First-principles data

Pca2₁ HfO$_2$ with 6.25% Ba on cation sites, compensated by vacancies on 3.12% of O sites, (111) layer under equibiaxial strain of 0%, one Hf$_{30}$Ba$_2$O$_{62}$ special quasi-random cell, domain-wall-free switching through Pbcm with oxygen displaced across the cation layers
functional: r2SCAN+rVV10
remark: this method missed its lab check; real films switch at far lower fields
E$_c$,int from the path's maximum slope, forward direction: 19.8 MV/cm
theoretical intrinsic coercivity from the steepest slope of the polarization-reversal path, backward: 17.4 MV/cm

4-atom Zn cluster on CH$_3$-terminated Si(111), with one CH$_3$ per top-layer Si atom, prior to any reaction with the substrate
functional: r2SCAN+rVV10
remark: this method missed its lab check
heaped or upright minus flat-lying energy difference: -0.54 eV

Ir(111) surface with a 1/4 ML (2×2) oxygen overlayer in fcc hollow sites, surface Ir atom (bonded to O and 9 Ir, and to Cl of the adsorbate; 1.1 Å below the adsorbate-free surface's top heavy atom) beside intact adsorbed MoOCl4, surface coverage 0.98 nm⁻²
functional: r2SCAN on r2SCAN+rVV10 geometries
remark: at best metastable, as a reacted form is lower
ground-state Bader charge of Ir: 0.34 e
atoms-in-molecules (AIM) charge on Ir with the core vacancy present and its charge counted: 0.16 e

single interstitial Rh atom in a-Al$_2$SiO$_5$, in the +3 charge state, mean over the most stable site of each cell
functional: r2SCAN
remark: this method missed its lab check; a learned potential made the glass
distance between Rh and the closest atom: 1.98 Å

splitting of N$_2$H$_4$* into 2 NH$_2$* on the molybdenum (321) facet bearing an acetylacetonate (acac) adlayer of 1.8 ligands per nm², 1.67 nm² cell, acac: acetylacetonate
functional: rev-vdW-DF2
remark: this method missed its lab check on clean surfaces' barriers; the layer has a lower arrangement that the search missed
forward activation barrier from the adsorbed reactant: 0.15 eV
E$_a$ of the reverse step, with the products adsorbed apart as the reference: 3.61 eV

amorphous ternary oxide containing indium and gallium in a mole ratio of 3 to 1, In atom (bonded to 6 O; 3.88 Å from the defect) at an O vacancy holding one H (charge -1; as H on metal; the missing O was bonded to 4 In; nearest metals In at 2.0 Å, In at 2.3 Å, In at 2.3 Å, In at 2.3 Å and In at 3.6 Å)
functional: r2SCAN
remark: not checked against measurements; a learned potential made the glass; it may ionize in a larger cell; metals trap two of the electrons, and in HSE06 such forms are almost never as stable as charge +1; without the cell's charged background, about 0.2 eV higher per unit of positive charge; with the core hole its sign may differ
In 1s binding energy shift without final-state effects, relative to the In average in the defect-free film: -0.15 eV
ΔE$_B$(In 1s, initial state) with respect to the same site in the defect-free cell: -0.24 eV

clean Au(111) surface, etch step CH3Cl(g) → CH3 (on 1 Au) + Cl (on 3 Au) (CH3Cl breaking its C-Cl bond), 1.16 nm² supercell
functional: RPBE//r2SCAN+rVV10
remark: not checked against measurements
activation barrier relative to the adsorbed state: 1.83 eV
transition state energy with respect to the separated reactants: 2.05 eV
energy barrier for the back reaction: 1.30 eV
overall energy barrier (largest energy rise from any state to any later state): 2.05 eV

CoH(PF$_3$)$_4$* → CoH(PF$_3$)$_3$* + PF$_3$* on I-precovered (3.8 nm⁻²) Co/Si-terminated CoSi(100), supercell area of 1.56 nm²
functional: optB88-vdW//rev-vdW-DF2
remark: the same calculation in rev-vdW-DF2 missed its lab check on clean surfaces' barriers; the search may have missed a lower arrangement of the layer
forward activation barrier from the adsorbed reactant: 1.27 eV
transition-state energy relative to the gas-phase reactant: 0.27 eV

diamond-cubic Ge (space group Fd-3m), Al on Ge's site next to interstitial H, at the measured lattice, charge 0, Cs symmetry
functional: PBEsol
remark: the cell may be too small
H–Ge bond length at the defect (64-site supercell, single k-point): 1.633 Å
Al–H bond length at the defect (64-site supercell, single k-point): 1.716 Å

bare In0.5Ga0.5As(110), surface As atom (bonded to H, 2 Ga and In; 0.6 Å below the adsorbate-free surface's top heavy atom) beside reacted HBr (split into Br (on In) and H (on As)), coverage 0.69 per nm²
functional: r2SCAN+rVV10
remark: the alloy is an ordered stand-in; other products may be lower
As–H bond length: 1.51 Å
shortest As–Ga bond: 2.47 Å
As-Ga bond length (max): 2.51 Å
As–In bond length: 2.64 Å

intact Ga–O bond close to the SiO$_2$/polar-face GaN interface, 0.0 Å into the GaN from interface 1, the Ga face, (0001), of GaN against SiO2, total charge 0, reaction: Ga-O + H2O → Ga-OH + H-O
functional: r2SCAN
remark: one path at one site in one model; not checked against measurements
energy barrier from the initial state to the transition state: 0.13 eV

V_N–H pair near the Si$_3$N$_4$/GaN heterointerface on the polar faces, 1.4 Å inside the a-Si$_3$N$_4$ layer, measured from interface 2 with the N-face (000-1) of GaN
functional: r2SCAN
remark: one site in one model; not checked against measurements
dissociation energy for release of a free H atom, defect charge q = 0 in both initial and final states: 3.65 eV
E$_b$ vs. free H atom (E$_F$ = E$_c$ of GaN, > 0 if bound): 2.92 eV

amorphous In-Ga-Zn oxide (In:Ga:Zn = 3:1:2), Zn atom (bonded to 4 O; to 5 O without the defect; 2.07 Å from the defect) at an O vacancy holding one H (charge -1; as H on metal; the missing O was bonded to 1 In and 3 Zn; nearest metals Zn at 1.7 Å, Zn at 1.9 Å, In at 2.0 Å, Zn at 2.1 Å and Zn at 3.3 Å)
functional: r2SCAN
remark: not checked against measurements; a learned potential made the glass; it may ionize in a larger cell; metals trap two of the electrons, and in HSE06 such forms are almost never as stable as charge +1; without the cell's charged background, about 0.2 eV higher per unit of positive charge; with the core hole its sign may differ
Zn 1s binding energy shift without final-state effects, relative to the Zn average in the defect-free film: 0.49 eV
ΔE$_B$(Zn 1s, initial state) with respect to the same site in the defect-free cell: 0.66 eV

reaction Sc(MeCp)3* → Sc(MeCp)2* + (MeCp)* on Al/Sc-terminated Al3Sc(111) precovered with 3.4 C2H5 per nm², supercell area of 2.03 nm²
functional: harmonic transition-state theory on r2SCAN+rVV10//rev-vdW-DF2
remark: the same calculation in rev-vdW-DF2 missed its lab check on clean surfaces' barriers; the surface itself rearranges; the layer rearranges into a higher form than its reference, and a lower one may exist; the barrier may be too high, as the path starts above the reactants' lowest state; only an estimate, as no saddle converged; may be too fast, as any rise to the separated fragments isn't counted
log10 of the forward rate coefficient in s⁻¹ at 200 °C: -1.7
log10 of the forward rate coefficient in s⁻¹ at 300 °C: 0.8
log10 of the forward rate coefficient in s⁻¹ at 400 °C: 2.5

hafnium zirconate (HfZrO$_4$) (space group Pc, #7), Y$_\text{Hf}$–Sr$_\text{Hf}$ center, polar orthorhombic phase, Hf and Zr in alternate (001) planes, charge 0, spin 1/2, about C1 symmetry, nucleus: O with 2 Zr at 2.11 to 2.13 Å, 1 O at 2.30 Å and 1 Sr at 2.45 Å, with the most spin
functional: PBEsol on HSE06 geometries
remark: a lower, rearranged state exists
isotropic hyperfine parameter a for ¹⁷O: -29.6 MHz
A$_{dip}$(¹⁷O) (A∥ = A$_{iso}$ + 2A_dip): -79.8 MHz
nuclear quadrupole coupling constant of ¹⁷O: -8.28 MHz
net spin within the atom's Voronoi cell: 0.526 electrons

Br/W(110) with 10.6 Br atoms nm⁻² adsorbed on the originally clean surface, removal of one surface atom as WBr4(g), 0.85 nm² supercell
functional: r2SCAN+rVV10
remark: not checked against measurements; an upper bound
E$_{removal}$ (easiest site found, any ligands from the surface): 4.52 eV

IM2 in H2O-driven scission of the Ge–O bond of the GeO model cluster Ge(OH)–OGeOH in water, 3 further explicit waters, in pure water, associative path; at this point: adduct
functional: B3LYP-D4/C-PCM
Ge–O distance to the leaving group: 2.095 Å

beta-Ga2O3 (space group C2/m), Ni on Ga's site, octahedral Ga site, charge +1
functional: PBEsol
distance between Ni and its nearest O neighbour: 1.88 Å
radial force constant of the shortest Ni–O pair: 8.2 eV/Å²
distance from Ni to each of its 2nd to 4th closest O neighbours: 1.90 Å
radial force constant k$_r$ between Ni and each of the 2nd to 4th closest neighbouring O atoms: 7.0 eV/Å²
Ni–O distance (5th to 6th nearest O atoms): 1.94 Å
Ni–O stretching force constant for the 5th to 6th nearest O atoms: 5.0 eV/Å²

beta-Si3N4 (space group P63/m), Ge on Si's site next to a vacancy of N, in its lowest form at each charge
functional: r2SCAN
remark: its two charges lie on unlike sites or axes; not checked against measurements
(+/0) CTL above the VBM: 1.95 eV
pressure coefficient of the energy separation from the VBM up to the (+1/0) level: -4 meV/GPa
rate of change with pressure of E$_C$ − E$_T$ for the (+1/0) level: 19 meV/GPa

cubic aluminium arsenide, V$_\text{Al}$–Sn$_\text{Al}$ center, minimum-energy geometry along the jump path
functional: PBEsol
remark: a rival form or path lies close; not checked against measurements
trace of the relaxation volume tensor for q = -2, E$_F$ at the VBM: -8.3 Å3
charge-state -2 relaxation volume, Fermi level pinned to the conduction band edge: -0.8 Å3

LaF3(0001), reaction La(tfac)2* + F* + Htfac(g) → La(tfac)3* + HF(g) (tfac = trifluoroacetylacetonate) at a top La atom (originally bonded to 9 F), 1.33 nm² cell
functional: HSE06-D3(BJ)//r2SCAN+rVV10
remark: not checked against measurements; a state may be metastable
ligand-uptake reaction energy: 0.57 eV

MgZnO$_2$ (space group Pmc2$_1$, #26), W$_\text{Zn}$ defect, alloy with ordered site occupancies
functional: r2SCAN
remark: the spin is unsure
local magnetic moment on the W atom in charge state +2, within its PAW sphere: 1.68 μB
local magnetic moment on the W atom in charge state +1, within its PAW sphere: 2.06 μB
local magnetic moment on the W atom in charge state 0, within its PAW sphere: 1.58 μB

reaction EtCpH* → (EtCp)* + H* on Ni/Si-terminated NiSi(111) precovered with 1.9 (EtCp) per nm², 1.54 nm² cell, EtCpH: 1-ethylcyclopentadiene
functional: RPBE//rev-vdW-DF2
remark: not checked against measurements
ΔE$_r$ (each adsorbed species calculated separately): -0.96 eV

ZB gallium monoarsenide, Cr$_\text{Ga}$ defect, charge -1, spin 2, about Cs symmetry, nucleus: As with 3 Ga at 2.41 to 2.43 Å and 1 Cr at 2.51 Å, 2.51 Å from the atom with the most spin
functional: HSE06
remark: the isotropic part lacks core polarization; in a test radical the isotropic part was over 25% off the all-electron value
⁷⁵As principal hyperfine coupling constant of smallest magnitude: -11.7 MHz
principal HFCC A(⁷⁵As), intermediate in magnitude: -12.9 MHz
arsenic-75 hyperfine tensor eigenvalue with the largest absolute value: -21.1 MHz

SiH3SiH2 adsorbed on Ru/Si-terminated CsCl-type RuSi(110) precovered with 6.2 CO per nm², supercell area of 0.97 nm²
functional: optB88-vdW//rev-vdW-DF2
remark: the same calculation in rev-vdW-DF2 missed its lab check on clean surfaces
ΔE$_{form}$ (ref. SiH$_4$(g) and H$_2$(g)): -1.03 eV

MFM capacitor at V = 0 (film: Pca21 Hf$_{0.5}$Zr$_{0.5}$O$_2$ (001), both electrodes: Mo (110)), monodomain layer 8 cation planes thick, ordered cation sublattice, -2% strain along both in-plane axes, abrupt junctions, bcc Mo strained to be commensurate with the layer, P taken as the difference from cubic fluorite
functional: RPBE on r2SCAN+rVV10 geometries
remark: not checked against measurements
normal component of the electric field within the film (negative if directed against the polarisation): 1.4 MV/cm

palladium monosilicide (PdSi) (space group Pnma, #62), MnP-type phase, cell edges b < a < c, stretched along [001] with zero transverse and shear stresses
functional: PBEsol
remark: not checked against measurements
nominal tensile strain at the stress maximum: 15 %

amorphous In-Ga-Zn oxide (In:Ga:Zn = 3:2:1), Zn atom (bonded to 4 O; 2.09 Å from the defect) at an O vacancy (charge 0; the missing O was bonded to 1 In, 1 Ga and 1 Zn; nearest metals Zn at 2.1 Å, In at 2.3 Å, Ga at 2.5 Å, Ga at 2.6 Å and Zn at 3.2 Å)
functional: r2SCAN
remark: such values missed their lab check; a learned potential made the glass
C_Q (e²qQ/h) of ⁶⁷Zn: 31.4 MHz
asymmetry parameter η of the electric field gradient tensor: 0.39

adlayer of NO on the Al-terminated (100) surface of NiAl, supercell area of 1.0 nm²
functional: rev-vdW-DF2
remark: not checked against measurements; the surface itself rearranges; at best metastable in rev-vdW-DF2
ΔE$_{ads}$ per adsorbate (mean, 11.0 nm^-2, negative = exothermic): -3.33 eV

copper (Cu) (space group Fm-3m, #225), cleavage through a sheet of P on Cu sites in the (100) plane, Γ_P = 3.92 nm⁻² (1 per 4 primitive 2D cells), cell charge q = 0, cleaved between atomic planes spaced by 1.79 Å
functional: r2SCAN
remark: not checked against measurements
rigid ΔW$_{sep}$ per P atom (doped minus pure crystal): -0.83 eV
critical cleavage stress σ$_c$ for rigid separation: 20.2 GPa
relative change in maximum cleavage stress compared with the pristine crystal: -14.2 %

individual fluorine adatom on the surface of monolayer 1T-PtSe$_2$
functional: HSE06//r2SCAN+rVV10
remark: the same calculation in r2SCAN+rVV10 missed its lab check on barriers; may depend on the cell and k-mesh
E$_d$ (hopping, easiest direction): 0.612 eV

SiO$_2$ on biaxially strained Si$_{0.75}$Ge$_{0.25}$(001) (in-plane lattice constant of Si), Si dangling bond (backed by two Si and one Ge, a centre of the Pb family) with added Cl near the interface, in the Si$_{0.75}$Ge$_{0.25}$, 0.9 Å away from interface 1
functional: HSE06
remark: one site in one model; shallow levels aren't counted; a lower structure may be missing
stable charge state for E$_F$ from E$_V$ to E$_C$ in Si$_{0.75}$Ge$_{0.25}$: 0.00 e